DFT results

amorphous Hf49Al40Zn11 oxide; r2SCAN+rVV10 (remark: a learned potential made the glass); mean Born effective charge (BEC) on aluminum atoms: 2.95 e; mean Born effective charge (BEC) on hafnium atoms: 4.75 e; mean Born effective charge (BEC) on oxygen atoms: -2.22 e; mean Born effective charge (BEC) on zinc atoms: 2.17 e
amorphous Sb45Se55; r2SCAN+rVV10 (remark: a learned potential made the glass; its conductivities tend to be high); minimum thermal conductivity at 300 K (Cahill-Pohl model): 0.25 W/(m K); Cahill–Pohl κ$_{min}$ in the high-temperature limit: 0.26 W/(m K); longitudinal sound speed c$_L$: 2.23 km s⁻¹; shear-wave velocity V$_S$: 1.17 km s⁻¹